Calculated properties

According to a dielectric-dependent hybrid + SOC, the β-Ga₂O₃/β-In₀.₂₅Ga₁.₇₅O₃ interface on β-In₀.₂₅Ga₁.₇₅O₃(010) has an Ec(β-In₀.₂₅Ga₁.₇₅O₃) - Ec(β-Ga₂O₃) of -0.180 eV, a theoretical energy gap of β-Ga₂O₃ of 4.856 eV and a theoretical energy gap of β-In₀.₂₅Ga₁.₇₅O₃ of 4.747 eV.
According to HSE06 + SOC, Al0.75Ga0.25As0.1875Sb0.8125/InAs on AlP0.125Sb0.875(001) has an Ec(InAs) - Ec(Al₀.₇₅Ga₀.₂₅As₀.₁₈₇₅Sb₀.₈₁₂₅) of -1.301 eV, an Ev(Al₀.₇₅Ga₀.₂₅As₀.₁₈₇₅Sb₀.₈₁₂₅) - Ev(InAs) of 0.200 eV, a theoretical energy gap of Al₀.₇₅Ga₀.₂₅As₀.₁₈₇₅Sb₀.₈₁₂₅ of 1.405 eV and a theoretical energy gap of InAs of 0.304 eV.
According to HSE06 + SOC, the InAs₀.₇₅P₀.₂₅/InAs interface on InAs(110) has an Ec(InAs) - Ec(InAs₀.₇₅P₀.₂₅) of -0.064 eV, an Ev(InAs₀.₇₅P₀.₂₅) - Ev(InAs) of -0.078 eV, a theoretical energy gap of InAs₀.₇₅P₀.₂₅ of 0.442 eV and a theoretical energy gap of InAs of 0.300 eV.
According to HSE06 + SOC, the In₀.₀₆₂₅Al₀.₉₃₇₅As₀.₅₆₂₅P₀.₄₃₇₅/Al₀.₀₆₂₅Ga₀.₉₃₇₅As₀.₇₅P₀.₂₅ interface on GaAs(001) has an Ec(Al₀.₀₆₂₅Ga₀.₉₃₇₅As₀.₇₅P₀.₂₅) - Ec(In₀.₀₆₂₅Al₀.₉₃₇₅As₀.₅₆₂₅P₀.₄₃₇₅) of 0.202 eV, an Ev(In₀.₀₆₂₅Al₀.₉₃₇₅As₀.₅₆₂₅P₀.₄₃₇₅) - Ev(Al₀.₀₆₂₅Ga₀.₉₃₇₅As₀.₇₅P₀.₂₅) of -0.583 eV, a theoretical energy gap of In₀.₀₆₂₅Al₀.₉₃₇₅As₀.₅₆₂₅P₀.₄₃₇₅ of 1.950 eV and a theoretical energy gap of Al₀.₀₆₂₅Ga₀.₉₃₇₅As₀.₇₅P₀.₂₅ of 1.568 eV.
At the a dielectric-dependent hybrid + SOC level, the β-AlGaO₃/β-Al₀.₂₅In₀.₂₅Ga₁.₅O₃ interface on β-Al₀.₅Ga₁.₅O₃(010) shows an Ec(β-Al₀.₂₅In₀.₂₅Ga₁.₅O₃) - Ec(β-AlGaO₃) of -1.173 eV, a theoretical energy gap of β-AlGaO₃ of 6.261 eV and a theoretical energy gap of β-Al₀.₂₅In₀.₂₅Ga₁.₅O₃ of 5.059 eV.
At the HSE06 + SOC level, the MgS/Zn₀.₈₇₅Mg₀.₁₂₅S₀.₃₇₅Se₀.₅Te₀.₁₂₅ interface on GaAs(001) shows an Ec(Zn₀.₈₇₅Mg₀.₁₂₅S₀.₃₇₅Se₀.₅Te₀.₁₂₅) - Ec(MgS) of -0.562 eV, an Ev(MgS) - Ev(Zn₀.₈₇₅Mg₀.₁₂₅S₀.₃₇₅Se₀.₅Te₀.₁₂₅) of -1.704 eV, a theoretical energy gap of MgS of 4.534 eV and a theoretical energy gap of Zn₀.₈₇₅Mg₀.₁₂₅S₀.₃₇₅Se₀.₅Te₀.₁₂₅ of 2.268 eV.
At the HSE06 + SOC level, the MgS₀.₅Se₀.₄₃₇₅Te₀.₀₆₂₅/Zn₀.₈₇₅Mg₀.₁₂₅S₀.₁₈₇₅Se₀.₈₁₂₅ interface on GaAs(001) shows an Ec(Zn₀.₈₇₅Mg₀.₁₂₅S₀.₁₈₇₅Se₀.₈₁₂₅) - Ec(MgS₀.₅Se₀.₄₃₇₅Te₀.₀₆₂₅) of -0.404 eV, an Ev(MgS₀.₅Se₀.₄₃₇₅Te₀.₀₆₂₅) - Ev(Zn₀.₈₇₅Mg₀.₁₂₅S₀.₁₈₇₅Se₀.₈₁₂₅) of -0.381 eV, a theoretical energy gap of MgS₀.₅Se₀.₄₃₇₅Te₀.₀₆₂₅ of 3.316 eV and a theoretical energy gap of Zn₀.₈₇₅Mg₀.₁₂₅S₀.₁₈₇₅Se₀.₈₁₂₅ of 2.531 eV.
According to HSE06 + SOC, the Al₀.₄₃₇₅Ga₀.₅₆₂₅N/In₀.₀₆₂₅Al₀.₇₅Ga₀.₁₈₇₅N interface on GaN(0001) has an Ec(In₀.₀₆₂₅Al₀.₇₅Ga₀.₁₈₇₅N) - Ec(Al₀.₄₃₇₅Ga₀.₅₆₂₅N) of 0.202 eV, a theoretical energy gap of Al₀.₄₃₇₅Ga₀.₅₆₂₅N of 4.003 eV and a theoretical energy gap of In₀.₀₆₂₅Al₀.₇₅Ga₀.₁₈₇₅N of 4.361 eV.
According to HSE06 + SOC, the InAs/In₀.₃₁₂₅Al₀.₂₅Ga₀.₄₃₇₅As₀.₁₂₅Sb₀.₈₇₅ interface on InAs₀.₆₈₇₅Sb₀.₃₁₂₅(110) (remark: a layer has next to no gap) has an Ec(In₀.₃₁₂₅Al₀.₂₅Ga₀.₄₃₇₅As₀.₁₂₅Sb₀.₈₇₅) - Ec(InAs) of 0.960 eV, an Ev(InAs) - Ev(In₀.₃₁₂₅Al₀.₂₅Ga₀.₄₃₇₅As₀.₁₂₅Sb₀.₈₇₅) of -0.384 eV, a theoretical energy gap of InAs of 0.005 eV and a theoretical energy gap of In₀.₃₁₂₅Al₀.₂₅Ga₀.₄₃₇₅As₀.₁₂₅Sb₀.₈₇₅ of 0.581 eV.
According to HSE06 + SOC, the In₀.₂₅Al₀.₇₅As₀.₄₃₇₅P₀.₅₆₂₅/Al₀.₈₇₅Ga₀.₁₂₅As interface on GaAs(001) has an Ec(Al₀.₈₇₅Ga₀.₁₂₅As) - Ec(In₀.₂₅Al₀.₇₅As₀.₄₃₇₅P₀.₅₆₂₅) of 0.105 eV, an Ev(In₀.₂₅Al₀.₇₅As₀.₄₃₇₅P₀.₅₆₂₅) - Ev(Al₀.₈₇₅Ga₀.₁₂₅As) of -0.157 eV, a theoretical energy gap of In₀.₂₅Al₀.₇₅As₀.₄₃₇₅P₀.₅₆₂₅ of 2.017 eV and a theoretical energy gap of Al₀.₈₇₅Ga₀.₁₂₅As of 1.965 eV.
At the HSE06 + SOC level, GaAs/In0.3125Al0.6875As0.0625P0.9375 on GaAs(001) shows an Ec(In₀.₃₁₂₅Al₀.₆₈₇₅As₀.₀₆₂₅P₀.₉₃₇₅) - Ec(GaAs) of 0.003 eV, an Ev(GaAs) - Ev(In₀.₃₁₂₅Al₀.₆₈₇₅As₀.₀₆₂₅P₀.₉₃₇₅) of 0.767 eV, a theoretical energy gap of GaAs of 1.304 eV and a theoretical energy gap of In₀.₃₁₂₅Al₀.₆₈₇₅As₀.₀₆₂₅P₀.₉₃₇₅ of 2.074 eV.
At the a dielectric-dependent hybrid + SOC level, the Ba₀.₅Ca₀.₅TiO₃/KTa₀.₅Sb₀.₅O₃ interface on Ba₀.₅Ca₀.₅TiO₃(001) (remark: this method failed a lab check: barrier for electrons) shows an Ec(KTa₀.₅Sb₀.₅O₃) - Ec(Ba₀.₅Ca₀.₅TiO₃) of 1.183 eV.
At the a dielectric-dependent hybrid + SOC level, the SrSn₀.₅Ti₀.₅O₃/Sr₀.₅Pb₀.₅TiO₃ interface on SrTiO₃(001) (remark: this method failed a lab check: barrier for electrons) shows an Ec(Sr₀.₅Pb₀.₅TiO₃) - Ec(SrSn₀.₅Ti₀.₅O₃) of -1.318 eV.
According to HSE06 + SOC, the AlAs₀.₇₅P₀.₂₅/Al₀.₁₈₇₅Ga₀.₈₁₂₅As₀.₆₈₇₅P₀.₃₁₂₅ interface on GaAs(001) has an Ec(Al₀.₁₈₇₅Ga₀.₈₁₂₅As₀.₆₈₇₅P₀.₃₁₂₅) - Ec(AlAs₀.₇₅P₀.₂₅) of 0.309 eV, an Ev(AlAs₀.₇₅P₀.₂₅) - Ev(Al₀.₁₈₇₅Ga₀.₈₁₂₅As₀.₆₈₇₅P₀.₃₁₂₅) of -0.474 eV, a theoretical energy gap of AlAs₀.₇₅P₀.₂₅ of 1.941 eV and a theoretical energy gap of Al₀.₁₈₇₅Ga₀.₈₁₂₅As₀.₆₈₇₅P₀.₃₁₂₅ of 1.776 eV.
According to HSE06 + SOC, In0.375Al0.4375Ga0.1875P/GaAs on GaAs(110) has an Ec(GaAs) - Ec(In₀.₃₇₅Al₀.₄₃₇₅Ga₀.₁₈₇₅P) of -0.175 eV, an Ev(In₀.₃₇₅Al₀.₄₃₇₅Ga₀.₁₈₇₅P) - Ev(GaAs) of -0.686 eV, a theoretical energy gap of In₀.₃₇₅Al₀.₄₃₇₅Ga₀.₁₈₇₅P of 2.165 eV and a theoretical energy gap of GaAs of 1.304 eV.
At the HSE06 + SOC level, the In₀.₂₅Al₀.₇₅P/AlAs₀.₇₅P₀.₂₅ interface on AlAs(001) shows an Ec(AlAs₀.₇₅P₀.₂₅) - Ec(In₀.₂₅Al₀.₇₅P) of 0.083 eV, an Ev(In₀.₂₅Al₀.₇₅P) - Ev(AlAs₀.₇₅P₀.₂₅) of -0.187 eV, a theoretical energy gap of In₀.₂₅Al₀.₇₅P of 2.022 eV and a theoretical energy gap of AlAs₀.₇₅P₀.₂₅ of 1.919 eV.